First-principles data

Compound  Symmetry  Case  Theory  Remark  Result
Zn atom inserted into amorphous Nb<sub>2</sub>O<sub>5</sub>  -  charge +2, Fermi level at mid-gap, mean over cells' lowest sites  PBEsol on r2SCAN geometries  not checked against measurements; a learned potential made the glass  solution energy relative to bulk Zn -2.15 eV; dissolution energy with respect to a free Zn atom -3.73 eV
an extra Rh atom in amorphous W2N  -  relaxed from the largest voids, mean over sites  r2SCAN  not checked against measurements; a learned potential made the glass; the glass settled further at some sites; an estimate, as the glass settled further at some sites  solution energy relative to bulk Rh -0.07 eV
Nb2N  P-31m  Rh on N's site, the lowest of the inequivalent sites, rich limits set by the pure elements or spontaneous vacancies, ignoring other compounds  optB86b-vdW on r2SCAN geometries  not checked against measurements  heat of solution of bulk rhodium at the Nb-rich limit 3.48 eV; heat of solution of bulk rhodium at the N-rich limit 6.63 eV
TiTaN<sub>2</sub>  I4<sub>1</sub>/amd  O trapped at a vacancy of Ti, O next to 1 Ti and 2 Ta and 3 N, including the vacancy's formation, O taken from H2O with release of H2, removed Ti referred to the pure element  r2SCAN  not checked against measurements; the real crystal is probably full of vacancies, unlike this ideal one  E<sub>sol</sub> (no ZPE) 3.40 eV; solution energy E<sub>sol</sub> including zero-point energy 3.21 eV
HfN  Fm-3m  Br trapped at a vacancy of N, Br next to 6 Hf and 12 N, including the vacancy's formation, Br taken from HBr with release of H2, removed N referred to the pure element  r2SCAN+rVV10 on rescaled r2SCAN geometries  not checked against measurements  E<sub>sol</sub> (no ZPE) 8.20 eV; solution energy including r2SCAN zero-point energy 8.22 eV
TaC  Fm-3m  Hf substitutional on Ta  optB86b-vdW on r2SCAN geometries  not checked against measurements  dissolution energy of Hf with elemental bulk Hf and Ta as reference states -0.92 eV
TiC  Fm-3m  Rh substitutional on Ti, rich limits set by the pure elements or spontaneous vacancies, ignoring other compounds  PBEsol on r2SCAN geometries  not checked against measurements  heat of solution of bulk rhodium at the Ti-rich limit 2.50 eV; heat of solution of bulk rhodium at the C-rich limit 1.84 eV
Mo<sub>2</sub>C  Pbcn  Pd interstitial defect  PBEsol on r2SCAN geometries  not checked against measurements  solution energy of Pd relative to bulk Pd 5.34 eV
Zr atom inserted into amorphous Ru<sub>50</sub>Ti<sub>50</sub>  -  relaxed from the largest voids, mean over sites  r2SCAN  not checked against measurements; a learned potential made the glass  solution energy relative to bulk Zr 0.21 eV; solution energy at the transition state of the lowest-barrier hop (bulk Zr reference) 1.51 eV
Nb<sub>2</sub>O<sub>5</sub> (amorphous)  -  one N2 molecule, at one cell's lowest site, centred 2.73 Å from the nearest atom of the undisturbed glass, closest contact N to O 2.66 Å  PBE0-D3(BJ) on r2SCAN+rVV10 geometries  not checked against measurements; a learned potential made the glass  E(host + dissolved gas) − E(host) − E(free gas) 0.12 eV
an extra Rh atom in amorphous HfAl2O5  -  charge +3, Fermi level at mid-gap, mean over cells' lowest sites  r2SCAN+rVV10 on r2SCAN geometries  not checked against measurements; a learned potential made the glass; the glass settled further in some cells  solution energy relative to bulk Rh 4.00 eV; dissolution energy with respect to a free Rh atom -1.79 eV
NbSi<sub>2</sub>  P6<sub>2</sub>22  Ga interstitial defect  r2SCAN  not checked against measurements; it pushes an atom of Si off its site  solution energy of Ga relative to bulk Ga 3.45 eV
WC  P-6m2  F trapped at a vacancy of C, F next to 6 W and 8 C, including the vacancy's formation, F taken from F2 gas, removed C referred to the pure element  RPBE on rescaled r2SCAN geometries  not checked against measurements  E<sub>sol</sub> (no ZPE) 1.17 eV; solution energy including r2SCAN zero-point energy 1.20 eV
W  Im-3m  Ar interstitial defect, most stable site, Ar next to 4 W, Ar taken from Ar gas  PBEsol on rescaled r2SCAN geometries  not checked against measurements; the small cell strains the interstitial, raising its energy  E<sub>sol</sub> (no ZPE) 14.47 eV; solution energy including r2SCAN zero-point energy 14.55 eV
Ta<sub>2</sub>AlC  P6<sub>3</sub>/mmc  Nb substitutional on Ta  r2SCAN  not checked against measurements  dissolution energy of Nb with elemental bulk Nb and Ta as reference states -0.03 eV
ZrB<sub>2</sub>  P6/mmm  Ag interstitial defect  PBEsol on r2SCAN geometries  not checked against measurements; may not be converged with the cell's size; it pushes an atom of B off its site  solution energy of Ag relative to bulk Ag 9.62 eV
TaN  P-62m  Cd on Ta's site, the lowest of the inequivalent sites, rich limits set by the pure elements or spontaneous vacancies, ignoring other compounds  optB86b-vdW on r2SCAN geometries  not checked against measurements; may not be converged with the cell's size  heat of solution of bulk cadmium at the Ta-rich limit 4.17 eV; heat of solution of bulk cadmium at the N-rich limit 1.49 eV
RhSi  Pnma  Li substitutional on Rh  PBEsol on r2SCAN geometries  not checked against measurements  dissolution energy of Li with elemental bulk Li and Rh as reference states 1.65 eV
IrAl  Pm-3m  interstitial He, most stable site, He next to 1 Al, He taken from He gas  r2SCAN+rVV10 on rescaled r2SCAN geometries  not checked against measurements; the real crystal is probably full of vacancies, unlike this ideal one  E<sub>sol</sub> (no ZPE) 5.93 eV; solution energy including r2SCAN zero-point energy 6.07 eV
Ta<sub>2</sub>C  P-3m1  Fe substitutional on C  RPBE on r2SCAN geometries  not checked against measurements  Fe impurity formation energy, referenced to bulk Fe and diamond 6.38 eV
Ni atom inserted into amorphous TiSi<sub>2</sub>O<sub>6</sub>  -  charge +3, Fermi level at mid-gap, mean over cells' lowest sites  PBEsol on r2SCAN geometries  not checked against measurements; a learned potential made the glass; the glass settled further in some cells; charge or spin leaves the guest in some cells; an electronic state is unsure  solution energy relative to bulk Ni 3.77 eV; dissolution energy with respect to a free Ni atom -1.69 eV
Ni<sub>2</sub>Si  Pnma  Co substitutional on Si, rich limits set by the pure elements or spontaneous vacancies, ignoring other compounds  RPBE on r2SCAN geometries  not checked against measurements  heat of solution of bulk cobalt at the Ni-rich limit 0.29 eV; heat of solution of bulk cobalt at the Si-rich limit 1.83 eV
Ni<sub>3</sub>Si  Pm-3m  Re substitutional on Si, rich limits set by the pure elements or spontaneous vacancies, ignoring other compounds  optB86b-vdW on r2SCAN geometries  not checked against measurements  heat of solution of bulk rhenium at the Ni-rich limit 0.38 eV; heat of solution of bulk rhenium at the Si-rich limit 2.19 eV
amorphous SiO2 of ordinary density, built by bond switching  -  one NO molecule, at one cell's lowest site, centred 3.14 Å from the nearest atom of the undisturbed glass, closest contact N to O 3.05 Å  r2SCAN on r2SCAN+rVV10 geometries  not checked against measurements; the glass is a bond-switching model; the search can miss sites where the gas takes an electron or reacts  E(host + dissolved gas) − E(host) − E(free gas) -0.14 eV